Computed values

rhombohedral indium gallium aluminum oxide (InGa$_{2}$AlO$_{6}$) (space group R3), ordering with R3 symmetry, 23% of pairs unlike by DFT-PBEsol (remark: doubtful: it includes the strain energy of another functional's geometry) -> relative energy vs. the R3 ordering with 54% heteroatomic pairs 5.333 meV/atom
rhombohedral scandium indium gallium oxide (Sc$_{2}$InGaO$_{6}$) (space group R3), ordering with R3 symmetry, 23% of pairs unlike by DFT (LDA) (remark: doubtful: it includes the strain energy of another functional's geometry) -> relative energy vs. the R3 ordering with 54% heteroatomic pairs -1.659 meV/atom